DFT results

Within CCSD(T)//ωB97X-D3(BJ), F⁻ formation from gas-phase InF by electron attachment with loss of atomic In (remark: not checked against measurements) is found to have a 0 K thermochemical limit for the reaction of 2.03 eV.
Within CCSD(T)//ωB97X-D3(BJ), the gas-phase dissociation Et2S2 → CH3CH2S + CH3CH2S (parent molecule: diethyl disulfide) (remark: not checked against measurements) is found to have a bond dissociation energy (BDE) at 0 K of 2.76 eV.
Within transition-state theory on optB88-vdW//r²SCAN+rVV10, (benzene)(1,3-cyclohexadiene)ruthenium adsorbed on a full inhibitor layer of acetic acid (bound by AcOH + OH* → C2H3O2* + H2O; 3.4 per nm²) on a-SiO2 (4.1 OH/nm²) (in-plane cell area 1.45 nm², pressure of the gas 10 Pa) (remark: not checked against measurements; one patch of a glass that a learned potential made; the slab has a lower form; with estimated vibrations) is found to have a log₁₀ of the equilibrium fractional surface coverage of the undissociated molecule at 250 °C, reactions excluded of -5.6.
dissociative electron attachment to gas-phase AlH3(py) yielding AlH3⁻ and pyridine (py: pyridine) was studied in ωB97M-V//ωB97X-D3(BJ) (remark: not checked against measurements), where its 0 K thermochemical limit for the reaction equals 0.98 eV.
the reaction Ni(EtCp)2* → Ni(cyclo[C(CHCH3)CHCHCHCH])(EtCp)* + H* on Si-terminated NiSi2(111) was studied in harmonic transition-state theory on RPBE//rev-vdW-DF2, where its log10(kf/s⁻¹) at 200 °C equals 8.2, its log10(kf/s⁻¹) at 300 °C equals 9.1, its log10(kf/s⁻¹) at 400 °C equals 9.7, its log10 of the reverse rate coefficient in s⁻¹ per surface site at 300 °C, for unit coverages of the reacting species equals 11.3 and its log₁₀ of the surface reaction probability per collision from the gas phase at 300 °C equals -10.7.
An O atom (bonded to 2 In and 1 Ga at 1.86 to 2.19 Å) in amorphous InGaZnO_x (In/Ga/Zn molar ratio 2/2/1) (melt-quench model no. 5, without defects) was studied in r²SCAN with semicore states (remark: such values missed their lab check; a learned potential made the glass), where its C_Q (e²qQ/h) of ¹⁷O equals 4.71 MHz.
A Si atom (bonded to 3 H and N, and to O of the surface) of intact adsorbed trisilylamine on a-InGaZnO4 (6.9 OH/nm²) (adsorbed at an areal density of 0.86/nm²) was studied in r²SCAN+rVV10 (remark: one small patch, and a learned potential made the glass; the surface is metastable, as it has a lower form; at best metastable, as a reacted form is lower), where its d_min(Si–H) equals 1.48 Å, its distance from Si to its farthest bonded H neighbor equals 1.49 Å, its length of the Si–N bond equals 1.87 Å, its adsorbate–substrate bond distance d(Si–O) equals 2.00 Å and its vertical position with respect to the top non-H surface atom prior to adsorption equals 0.5 Å.
Within rev-vdW-DF2, Mo on Te's site beside a vacancy of Te across the layer in free-standing monolayer 2H-MoTe2 (remark: not checked against measurements) is found to have a pairing energy for neutral defects (energy released on pairing) of 0.77 eV.
Dy-doped, O-deficient tetragonal HfO2 (P42/nmc) with Dy on 18.8% of cation sites and compensating vacancies on 4.69% of O sites (0 GPa, Hf26Dy6O61 quasirandom supercell, single configuration) was studied in r²SCAN+rVV10 (remark: not checked against measurements; the tetragonal cell is distorted, and is tetragonal only on average; nearer to cubic than to tetragonal), where its average high-frequency dielectric constant ε∞ equals 4.61.
Within PW6B95-D3(BJ)//ωB97X-D3(BJ), the reactant complex of the gas-phase oxidative addition RhCl(CO)2 + N2H4 → Rh(NH2)2Cl(CO)2 (singlet) (remark: not checked against measurements) is found to have an enthalpy at 298 K with respect to the infinitely separated reactants of -152.2 kJ/mol.
Within transition-state theory on r²SCAN+rVV10, the reaction Mo(CO)5* + H2 → Mo(CO)5(H2) (which leaves the surface) on amorphous MoO3 with 4.1 OH per nm² (a model of molybdenum's native oxide), carrying the product of Mo(CO)6 → Mo(CO)5* + CO (1.46 nm² cell, gas at 10 Pa) (remark: not checked against measurements; from a constrained structure, not a true saddle; one patch of a glass that a learned potential made; the precursor's own reaction is doubtful; with estimated vibrations) is found to have a log10 of the net rate per site in s⁻¹ at 150 °C, ignoring competing reactions of -3.5, a log10 of the net rate per site in s⁻¹ at 250 °C, ignoring competing reactions of -2.1, a log10 of the net rate per site in s⁻¹ at 350 °C, ignoring competing reactions of -1.1 and a log10 of the net rate per site in s⁻¹ at 450 °C, ignoring competing reactions of -0.4.
Within LAK + Boltzmann transport with a constant mean free path, CaAg [Cmcm] (r2SCAN structure, axes a < c < b) (remark: the same calculation in r2SCAN missed its lab check; a component's sign depends on the scattering that is assumed) is found to have an ordinary low-field Hall coefficient RH for B ∥ a at 295 K (negative for electrons) of 0.311 ×10⁻¹⁰ m³/C, an initial slope dρ_H/dB of the ordinary Hall resistivity for B ∥ b at 295 K (negative if electron-like) of -0.336 ×10⁻¹⁰ m³/C, a weak-field ordinary Hall constant at 295 K for a c-axis field (positive if hole-like) of -1.09 ×10⁻¹⁰ m³/C and a low-field ordinary Hall constant at 295 K, averaged over field directions (positive if hole-like) of -0.371 ×10⁻¹⁰ m³/C.
titanium aluminum nitride (Ti2AlN) [No. 194] ((10-10)-oriented single crystal, current direction [-12-10], completely diffuse boundary scattering at the surfaces) was studied in r²SCAN + a Boltzmann size-effect model (remark: not checked against measurements; its bulk resistivity comes from a calculation that missed its lab check), where its ρ(295 K) of a square wire, w = h = 5 nm equals 36.4 μΩ cm, its ρ(295 K) of a square wire, w = h = 10 nm equals 26.0 μΩ cm and its ρ(295 K) of a square wire, w = h = 20 nm equals 20.6 μΩ cm.
F on O's site next to interstitial H in alpha-quartz GeO2 [P3121] (in its lowest form at each charge) was studied in DD-r²SCAN (remark: not checked against measurements), where its minimum principal component of the elastic dipole tensor for q = 0 (positive = expansive) equals -1.9 eV, its second-largest principal component of the elastic dipole tensor for charge state 0 (positive if the defect expands the lattice) equals 2.4 eV and its elastic dipole tensor, max. principal value (q = 0, > 0 for expansion) equals 10.6 eV.
A Ti atom (bonded to 1 O at 2.07 Å and 5 N at 2.08 to 2.14 Å; bonded to the added O; in the electrode's outer plane) at interstitial O (2.1 Å into the monoclinic HfO2(010) from the electrode's outer plane) in a stack of TiN(001)/m-HfO2(010)/TiN(001) stack was studied in r²SCAN ΔSCF (remark: atoms' shifts narrowly missed their lab check; one small model of the interface; the stack has a lower, rebuilt form; includes a wider rearrangement of the stack; atoms move off their sites), where its Ti 2p3/2 binding energy relative to the Fermi level, calibrated to one measured line equals 455.40 eV and its Ti 2p XPS chemical shift from the mean line of the electrode interior in the defect-free stack equals 0.31 eV.
Within HSE06-D3(BJ), the band of the antisymmetric Si-N stretch of N bonded to Hf and two Si (3 modes per cell) at the reacting site after the step HfCl4 → HfCl3* + Cl* on β-Si3N4(0001) with no adsorbed species (cell covering 1.5 square nanometres) (remark: the product may have lower forms) is found to have a ⟨d⟩ of the stretching bonds of 1.716 Å.
polar orthorhombic (Pca21) ZrO2 with Ca on 3.12% of the cation sites and compensating vacancies on 1.56% of the O sites (+1% biaxial strain relative to the polar phase's (111) plane, lowest-energy orientation for this phase, one Zr31CaO63 SQS cell) was studied in HSE06 on r²SCAN+rVV10 geometries (remark: not checked against measurements), where its calculated energy gap (counting any defect levels) equals 5.01 eV.
C on S's site beside C on S's site in the same plane in free-standing monolayer 2H-MoS2 was studied in r²SCAN+rVV10 + spin-orbit coupling (remark: such values missed their lab check), where its (+1/0) charge transition level above the VBM equals -0.30 eV, its (+1/0) charge transition level below the CBM equals 2.03 eV, its charge-state transition energy E(+1/0) on the absolute vacuum scale equals -6.43 eV, its (0/-1) charge transition level above the VBM equals 1.19 eV, its (0/-1) charge transition level below the CBM equals 0.54 eV and its charge-state transition energy E(0/-1) on the absolute vacuum scale equals -4.94 eV.
the sublimation 1/2 Zr2(acac)2(OiPr)6(s) → ZrC14H28O5(g) (crystalline molecular solid, P-1 symmetry, primitive-cell Z = 1) was studied in r²SCAN-D4//rev-vdW-DF2 (remark: the same calculation in rev-vdW-DF2 missed its lab check on differences between like compounds; the volume may be wrong, to judge by measurements), where its ΔE_sub (static, no vibrations) equals 162.3 kJ/mol and its molar sublimation enthalpy Δ_subH_m(298 K) equals 158.9 kJ/mol.
the gas-phase reaction InMe2(dmp) + H2O → InMe2(OH) + NMe2Pr (dmp: 3-dimethylaminopropyl) was studied in PBE0-D3(BJ), where its magnitude of the imaginary vibrational frequency at the first-order saddle point equals 1261 cm⁻¹, its breaking O-H bond length in the transition state equals 1.219 Å, its breaking In-C bond length in the transition state equals 2.633 Å, its internuclear distance of the partially formed C-H bond in the activated complex equals 1.417 Å and its internuclear distance of the partially formed In-O bond in the activated complex equals 2.257 Å.
Within r2SCAN, interstitial cobalt (Co_{i}) diffusion in tantalum nitride (TaN) [No. 187] (remark: not checked against measurements) is found to have a migration energy for three-dimensional diffusion of 4.33 eV and a dissolution energy of Co at the rate-limiting saddle point (reference: bulk cobalt) of 11.12 eV.
the gas-phase dissociative electron attachment e⁻ + PH2(SH) → PH2 + SH⁻ was studied in r²SCAN-D4//ωB97X-D3(BJ) (remark: not checked against measurements), where its 0 K thermochemical limit for the reaction equals 0.49 eV.
The reaction Si-H* + Zr(NMe2)4 → Si-Zr(NMe2)3* + HNMe2 (ligand exchange on a hydrogen-ended surface) on Si0.5Ge0.5(100)-(2×1), with one H on each dimer atom (1.22 nm² cell) was studied in RPBE//r²SCAN+rVV10 (remark: not checked against measurements; a lower path may exist; one random arrangement of the alloy), where its activation energy from the adsorbed state equals 0.50 eV, its ETS − E(separated reactants) equals 1.04 eV, its ΔE‡_rev (adsorbed products) equals -0.04 eV and its effective energy barrier including the desorption step (largest climb from any state to any later state) equals 1.08 eV.
Within r²SCAN+rVV10, the reaction Hf(NO3)4 → HfN4O12* (with its ring open) at a full inhibitor layer of (dimethylamino)trimethylsilane (bound by SiMe3(NMe2) → SiC5H14N* + ½ H2; 2.0 per nm²) on W(110) (clean surface) (cell footprint 1.48 nm²) (remark: not checked against measurements; other bonds change too; the inhibitors move aside, over an unknown barrier) is found to have a reaction energy from the separated reactants to the adsorbed products of -9.31 eV.